At the r2SCAN, harmonic level, Sc$_5$HfN$_5$ [C2/m, monoclinic] (element: N) shows an RMS displacement of N along one axis at 298 K (r2SCAN) of 0.062 Å.